{"compound": "IrRu2Cr", "space_group": "Pnma, no. 62", "method": "r2SCAN", "magnetic moment per atom [Bohr magnetons per atom]": 0.00}
{"compound": "WCe4O10", "space_group": "I4/m, no. 87", "method": "r2SCAN+U", "magnetic moment per atom [Bohr magnetons per atom]": 0.13}
{"compound": "MgNi2RhC", "space_group": "P4/mmm", "method": "r2SCAN", "magnetic moment per atom [Bohr magnetons per atom]": 0.00}
{"compound": "KTlRuF6", "space_group": "I-4m2", "method": "r2SCAN", "magnetic moment per atom [Bohr magnetons per atom]": 0.00}